Ag<sub>4</sub>RhSc<sub>5</sub> (space group P4/mmm) was studied in r²SCAN (remark: metallic, and in good metals electrons carry most of the heat), where its bulk-to-shear modulus ratio equals 3.09, its speed of longitudinal sound waves equals 4.63 km s⁻¹, its transverse elastic wave velocity v<sub>t</sub> equals 2.20 km s⁻¹, its Debye sound velocity v<sub>D</sub> equals 2.47 km s⁻¹, its Debye temperature θ<sub>D</sub> equals 275 K and its minimum phonon thermal conductivity equals 0.70 W/(m K).